DFT results

| Compound | Case | Method | Remark | Mole fraction at T(P_vap = 1 Torr) |
|---|---|---|---|---|
| gaseous GaC12H26NO3 in the saturated vapor over solid Ga2(C11H23NO3)2(Me)2 (C11H23NO3 has SMILES COCCN(CC(C)(C)[O-])CC(C)(C)[O-]) | hypothetical P-1 molecular crystal with the packing of its Al counterpart, primitive cell with Z = 1 | PBE0-D4//rev-vdW-DF2 | the same calculation in rev-vdW-DF2 missed its lab check on differences between like compounds; melting and decomposition are ignored; this method overstates metal-organics' vapor pressures, on average over tenfold | 0.018 |
| gaseous In2(C5H10N)2(Me)4 in the saturated vapor over solid In2(C5H10N)2(Me)4 (C5H10N has SMILES [NH-]C1CCCC1) | molecular crystal, space group P21, hypothetical packing copied from the Al analogue | rev-vdW-DF2 | this method missed its lab check on differences between like compounds; melting and decomposition are ignored; this method overstates metal-organics' vapor pressures, on average over tenfold; the real compound may be bridged, and far less volatile; this functional's sublimation energies depend on the pseudopotentials | 1 |
| gaseous Al2(NHtBu)2(NMe2)4 in the saturated vapor over solid Al2(NHtBu)2(NMe2)4 | molecular crystal, space group P21/c, Z = 2 in the primitive cell | PBE0-D4//rev-vdW-DF2 | the same calculation in rev-vdW-DF2 missed its lab check on differences between like compounds; melting and decomposition are ignored; this method overstates metal-organics' vapor pressures, on average over tenfold | 1 |